DFT results

[r2SCAN] Ge:Ga (N_Ga = 10^20.1 cm⁻³, T_growth = 650 °C) (remark: an upper limit): log₁₀ of the charge carried by compensating defects in e per cm³ = 12